Computed values

## Li<sub>6</sub>MgTiN<sub>4</sub> [I-4]
r2SCAN meta-GGA results
calculated minimum vertical gap between the valence and conduction bands: 4.09 eV

## ScNbN2 [P63/mmc]
r2SCAN meta-GGA results
calculated minimum vertical gap between the valence and conduction bands: 0.06 eV